Simulation summary

HSE06 gives the (11-20) face of BaSrPtSi (R3m) (8.5 Å film) a vacuum work function of 2.52 eV.